Benchmark for BaLi2GeS4 (I-42m)

Lattice constant c: calculated: PBEsol 7.971 Å; r2SCAN 8.142 Å | experiment: 8.033 Å (tetragonal)
Lattice constant a: calculated: PBEsol 6.615 Å; r2SCAN 6.666 Å | experiment: 6.638 Å (tetragonal)
Band gap: calculated: r2SCAN+D3(BJ) 2.58 eV; r2SCANh 3.23 eV; DD-PBE0 3.51 eV; HSE06@PBE 3.26 eV; vdW-DF-cx 2.07 eV; PBE 2.13 eV; an optimally tuned hybrid with spin-orbit coupling 4.02 eV; PBEsol 1.99 eV; r2SCAN 2.58 eV; PBE0 3.96 eV; mTASK 3.64 eV; HSE06 3.25 eV; LDA 1.91 eV; r2SCAN+rVV10 2.52 eV | experiment: 3.66 eV (tetragonal)
Density: calculated: PBEsol 3.35 g/cm³; r2SCANh 3.24 g/cm³; HSEsol 3.35 g/cm³; r2SCAN+rVV10 3.28 g/cm³; PBE0 3.25 g/cm³; vdW-DF-cx 3.32 g/cm³; HSE06 3.25 g/cm³; r2SCAN 3.23 g/cm³ | experiment: 3.303 g/cm³ (tetragonal, calculated from X-ray cell)